Simulation summary

Within HSE06+D3(BJ), MoVSe4 in P-6m2 is found to have a largest single-site spin moment (m_max) of 1.164 Bohr magnetons. monoclinic K2NiF2Br2 in C2/m, monoclinic was studied in HISS, where its largest single-site spin moment (m_max) equals 1.732 Bohr magnetons. monoclinic Ge5Si in P21, monoclinic was studied in PET-OMat-S (machine-learned potential), where its isotropic shear modulus μ (Hill approximation) equals 43.01 GPa, its Hill-averaged Young's modulus equals 102.6 GPa, its Voigt-Reuss-Hill Poisson ratio ν_VRH equals 0.192, its Vickers hardness (empirical model) equals 6.495 GPa, its isotropic aggregate V_P equals 4.679 km s⁻¹ and its isotropic aggregate V_S equals 2.889 km s⁻¹. monoclinic Ga2Ge2O7 in C2/m, monoclinic (cell parameters taken from Sc2Ge2O7) was studied in SCAN0, where its theoretical lowest direct bandgap equals 4.543 eV.